Calculated properties

Calculations on the (010) ordered Mg₀.₂₅Zn₀.₇₅O surface in Cm, #8 (d_slab = 8.2 Å) with GGA-PBE yield an average nearest-neighbor distance of 1.944 Å, a film thickness (nucleus to nucleus) of 6.625 Å and a minimum distance between any two atoms of 1.883 Å.